DFT results

Within r2SCAN+U, Y2FeAlO6 (P21/c) is found to have a highest phonon frequency of 705 cm-1, a mean phonon frequency of 369 cm-1, a Debye temperature of the mean phonon frequency of 708 K, a widest phonon gap of 27 cm-1, a zero point energy of 68.6 meV/atom and an isochoric specific heat at 298 K of 0.530 J/(g K).
Within HSE06, V 2p3/2 core electrons in trirutile VTa$_2$O$_6$ is found to have a binding energy from the valence band top of 510.97 eV.
Within r2SCAN+U and HSE06, RbV(HPO3)2 (Cmc21) is found to have a strongest infrared line of 1056 cm-1, a strongest infrared line's intensity of 1615 km/mol, a total infrared intensity of 8351 km/mol and a highest polar longitudinal frequency of 2556 cm-1.
LiScSiO4 (Pnma) was studied in r2SCAN, where its rms displacement at 298 K (Si, a) equals 0.062 Å, its rms displacement at 298 K (Si, b) equals 0.066 Å, its rms displacement at 298 K (Si, c) equals 0.061 Å, its rms displacement at 298 K (O, a) equals 0.080 Å, its rms displacement at 298 K (O, b) equals 0.082 Å and its rms displacement at 298 K (O, c) equals 0.076 Å.
CoFeAlO$_4$ (cobalt iron aluminum oxide) (P4$_1$22) (T/K = 300) was studied in r2SCAN+U, where its lattice thermal conductivity equals 19 W/(m K), its isotopically pure lattice thermal conductivity equals 19 W/(m K), its lattice thermal conductivity in 100 nm grains equals 8.1 W/(m K), its lattice thermal diffusivity equals 6.4 mm²/s, its isochoric heat capacity equals 2.98 MJ/(m³ K) and its heat capacity weighted anharmonic linewidth percent of frequency equals 1.3.
Electrons in SrAgSF (P4/nmm) was studied in HSE06 with spin–orbit coupling, where its Seebeck coefficient at 600 K (doping 1e+18 per cm³) equals -461 μV/K, its Seebeck coefficient at 600 K (doping 1e+19 per cm³) equals -267 μV/K and its Seebeck coefficient at 600 K (doping 1e+20 per cm³) equals -104 μV/K.
Within HSE06, Cs$_2$Mg(SCN)$_4$·2H$_2$O (C2/c) is found to have an electronic permittivity of 2.83, a refractive index of 1.68, a birefringence of 0.168, a reflectance below the gap of 0.065 and an electronic polarisability of 32.5 Å³ per formula unit.
BaSrAs$_2$ (barium strontium arsenide) (P-62m) was studied in r2SCAN+rVV10 and r2SCAN (remark: signs depend on the cell's orientation), where its piezoelectric stress coefficient (e11) equals -0.03 C/m².